Computed values

crystal  symmetry  theory  cell volume per atom [Å³/atom]
Y2Cu2S  P-6m2  OFR2  20